According to DFT (PBEsol), silver substituting for niobium (Ag_Nb) (5-fold site) in Ba₂Nb₅O₉ (No. 123) (site fraction 1/10) has a density of states within about 0.4 eV of the Fermi level of 0.147 states/eV per atom. At the r²SCAN+SOC level, Mo5CuAl2 (P-4m2) shows a density of states within about 0.4 eV of the Fermi level of 0.578 states/eV per atom. At the HISS level, Ba₂Au₄AlGe₃ (No. 115) shows a density of states within about 0.4 eV of the Fermi level of 0.355 states/eV per atom. At the DFT (PBEsol) level, W substituting for Ta in La2TaIr3Si4 (P-4m2) (1 in 4) shows a density of states within about 0.4 eV of the Fermi level of 0.614 states/eV per atom. According to r2SCAN meta-GGA, iridium substituting for cobalt (Ir_Co) (site 1 of 3) in Co₃Cu₂Al₂ (No. 160) (16.7% Ir-doped) has a density of states within about 0.4 eV of the Fermi level of 0.612 states/eV per atom, a spin polarisation near the Fermi level of -45.28 %, a net spin moment of the cell of 9.162 μB and a largest spin moment on one atom of 2.078 μB. At the HISS level, arsenic substituting for antimony (As_Sb) in ZrPd₂Sb (No. 194) (site fraction 1/8) shows a density of states within about 0.4 eV of the Fermi level of 0.407 states/eV per atom. At the r2SCAN meta-GGA level, a neutral niobium vacancy (V_Nb) in K₂NbRuO₆ (No. 225) (40-site supercell) (remark: doubtful) shows a density of states within about 0.4 eV of the Fermi level of 0.285 states/eV per atom. According to N12, nickel substituting for rhodium (Ni_Rh) (12-fold site) in LaSc₂Rh₉ (No. 12) (site fraction 1/27) has a density of states within about 0.4 eV of the Fermi level of 1.026 states/eV per atom. At the TM level, a neutral Mo vacancy in MoAs2 (Cmc21) (36-atom cell) shows a density of states within about 0.4 eV of the Fermi level of 0.314 states/eV per atom. At the SOGGA level, strontium substituting for lanthanum (Sr_La) in Mg₂LaAg (No. 216) (site fraction 1/8) shows a density of states within about 0.4 eV of the Fermi level of 0.606 states/eV per atom. According to DFT (PBEsol), Co11Pb4Si (Pm-3m) has a density of states within about 0.4 eV of the Fermi level of 1.224 states/eV per atom, a spin polarisation near the Fermi level of -61.25 %, a largest spin moment on one atom of 1.511 μB, a magnetocrystalline anisotropy (positive for an easy axis) of 0.000 meV/atom, a magnetocrystalline anisotropy per volume (positive for an easy axis) of 0.000 MJ/m³ and an orbital moment of the most magnetic element of 0.086 μB. At the DFT-LDA level, Ba2Mg2PbGe (Imma) shows a density of states within about 0.4 eV of the Fermi level of 0.242 states/eV per atom and an energy of mixing from BaMgPb and BaMgGe in the P4/nmm structure of 18.43 meV/atom.